| compound | case | theory | remark | ground-state q_Bader(W) [e] | Bader charge on core-ionised W, counting the hole's positive charge [e] |
|---|---|---|---|---|---|
| W(110) slab with a p(2×1) array of O adatoms in threefold-coordinated hollows (½ monolayer) | surface W atom (bonded to H, O and 10 W; 1.1 Å below the adsorbate-free surface's top heavy atom) beside the adsorbed product of the step NH3 → NH2* + H* (NH3 dissociates at a bond to H), adsorption density 0.88 nm⁻² | r2SCAN on r2SCAN+rVV10 geometries | the product may have lower forms | 0.57 | 0.01 |